Computed values

ordered Cd$_{0.5}$Hg$_{0.5}$Te [Pmn2$_{1}$] was studied in r²SCAN, where its E$_{mix}$ (ref. CdTe and HgTe, both P42/mnm) equals 3.513 meV/atom.